DFT results

We ran ωB97M-V//ωB97X-D3(BJ) on the dissociation of MnO(OH)2⁻ into Mn(OH)2 and O⁻ in the gas phase (remark: not checked against measurements; the double hybrid and the other functionals disagree) and found that its energy of dissociation at 0 K is 3.77 eV.
We ran ωB97M-V//ωB97X-D3(BJ) on the TaCl⁺ + Cl dissociation pathway of isolated TaCl2⁺ (remark: not checked against measurements) and found that its energy of dissociation at 0 K is 4.81 eV.
When the gas-phase dissociation Nb(O)Me⁺ → NbMe + O⁺ is calculated with ωB97M-V//ωB97X-D3(BJ) (remark: not checked against measurements), the energy of dissociation at 0 K is 14.03 eV.
We ran ωB97M-V//ωB97X-D3(BJ) on the gas-phase dissociation Zr(MeCp)Me⁻ → Zr(MeCp)⁻ + CH3 (remark: not checked against measurements; a ground state's spin is unsure; spin-contaminated) and found that its energy of dissociation at 0 K is 2.83 eV.
We ran ωB97M-V//ωB97X-D3(BJ) on the gas-phase dissociation GaMe2(NCO)⁺ → GaMe2 + NCO⁺ (remark: not checked against measurements) and found that its energy of dissociation at 0 K is 6.94 eV.
When the gas-phase dissociation TiCp2Cl2⁻ → TiCpCl2⁻ + Cp is calculated with ωB97M-V//ωB97X-D3(BJ) (remark: not checked against measurements), the energy of dissociation at 0 K is 2.69 eV.
When the gas-phase dissociation tBuNHNH2⁺ → CH3C(CH2)(CH3)NHNH2⁺ (rearranged) + H (parent molecule: tert-butylhydrazine) is calculated with ωB97M-V//ωB97X-D3(BJ) (remark: not checked against measurements), the energy of dissociation at 0 K is 1.76 eV.
We ran ωB97M-V//ωB97X-D3(BJ) on the gas-phase fragmentation reaction [Mo(CO)2(PH3)]⁺ → [CO]⁺ + Mo(CO)(PH3) (remark: not checked against measurements; a ground state's spin is unsure) and found that its energy of dissociation at 0 K is 9.71 eV.
When the gas-phase reaction GaBr3⁻ → GaBr2⁻ + Br is calculated with ωB97M-V//ωB97X-D3(BJ) (remark: not checked against measurements), the energy of dissociation at 0 K is 2.27 eV.
When the dissociation of gaseous SOF2⁺ into SF2 and O⁺ is calculated with ωB97M-V//ωB97X-D3(BJ) (remark: not checked against measurements), the energy of dissociation at 0 K is 7.11 eV.
We ran ωB97M-V//ωB97X-D3(BJ) on the dissociation of OsO3⁻ into OsO2 and O⁻ in the gas phase (remark: not checked against measurements) and found that its energy of dissociation at 0 K is 7.02 eV.
We ran ωB97M-V//ωB97X-D3(BJ) on the SbCl⁺ + H dissociation pathway of isolated SbHCl⁺ (remark: not checked against measurements) and found that its energy of dissociation at 0 K is 2.40 eV.
When the gas-phase dissociation YCl2(OEt)⁺ → YCl2⁺ + OEt is calculated with ωB97M-V//ωB97X-D3(BJ) (remark: not checked against measurements; a structure keeps a stray imaginary mode), the energy of dissociation at 0 K is 2.08 eV.
We ran ωB97M-V//ωB97X-D3(BJ) on the SiF3⁺ + H dissociation pathway of isolated SiHF3⁺ (remark: not checked against measurements) and found that its energy of dissociation at 0 K is 0.40 eV.
We ran ωB97M-V//ωB97X-D3(BJ) on the gas-phase dissociation In(tBu)3⁻ → In(tBu)2 + tBu⁻ (remark: not checked against measurements) and found that its energy of dissociation at 0 K is 2.92 eV.
When the gas-phase dissociation SiMe2(CF3)⁻ → SiMe(CF3)⁻ + CH3 is calculated with ωB97M-V//ωB97X-D3(BJ) (remark: not checked against measurements), the energy of dissociation at 0 K is 3.15 eV.
When the gas-phase dissociation TiCpF3⁻ → TiCpF2 + F⁻ is calculated with ωB97M-V//ωB97X-D3(BJ) (remark: not checked against measurements), the energy of dissociation at 0 K is 3.20 eV.
When the gas-phase dissociation Sn(NMe2)2⁻ → Sn(NMe2) + NMe2⁻ is calculated with ωB97M-V//ωB97X-D3(BJ) (remark: not checked against measurements), the energy of dissociation at 0 K is 2.51 eV.
When the gas-phase dissociation ZnCl(NiPr2)⁻ → Zn(NiPr2)⁻ + Cl is calculated with ωB97M-V//ωB97X-D3(BJ) (remark: not checked against measurements), the energy of dissociation at 0 K is 3.77 eV.
We ran ωB97M-V//ωB97X-D3(BJ) on the dissociation of MoFCl4⁻ into MoCl4 and F⁻ in the gas phase (remark: not checked against measurements) and found that its energy of dissociation at 0 K is 4.11 eV.
We ran ωB97M-V//ωB97X-D3(BJ) on the gas-phase dissociation LaCl3(NHMe2)⁺ (in loosely held pieces) → LaCl3 + HNMe2⁺ (remark: not checked against measurements) and found that its energy of dissociation at 0 K is 0.78 eV.
We ran ωB97M-V//ωB97X-D3(BJ) on the gas-phase dissociation GeMeI⁺ → GeI⁺ + CH3 (remark: not checked against measurements) and found that its energy of dissociation at 0 K is 1.38 eV.
When the dissociation of gaseous PO2I⁺ into PO2 and I⁺ is calculated with ωB97M-V//ωB97X-D3(BJ) (remark: not checked against measurements), the energy of dissociation at 0 K is 1.78 eV.
When the gas-phase dissociation Al(nBu)Cl2⁻ → AlCl2⁻ + nBu is calculated with ωB97M-V//ωB97X-D3(BJ) (remark: not checked against measurements), the energy of dissociation at 0 K is 1.77 eV.